DFT results

| formula | symmetry | case | method | remark | result |
|---|---|---|---|---|---|
| Al<sub>5</sub>W | P6<sub>3</sub>22 | native Al interstitial | r²SCAN + transition-state theory with r²SCAN vibrations | this method missed its lab check on diffusion in compounds | lg D of the defect itself, ⊥ c, 300 °C, D in cm² s⁻¹ -4.1 |
| Ni adatom on Al/Ni-terminated D513 Ni2Al3(11-20) | - | ideal bulk-truncated surface | r²SCAN + transition-state theory with r²SCAN vibrations | this method missed its lab check on pure metals' adatoms; uses lower magnetic states in which it wasn't relaxed; this ideal face wouldn't be stable in equilibrium | decimal logarithm of the defect diffusivity in cm²/s for surface migration across [001] at 300 °C -23.0; log10 of the surface diffusion coefficient for mass transport times layer thickness, δD_s in cm³/s, at 100 °C across [001] for the stoichiometric crystal -46.6; log10 of the surface diffusion coefficient for mass transport times layer thickness, δD_s in cm³/s, at 300 °C across [001] for the stoichiometric crystal -33.6; log10 of the surface diffusion coefficient for mass transport times layer thickness, δD_s in cm³/s, at 400 °C across [001] for the stoichiometric crystal -30.0 |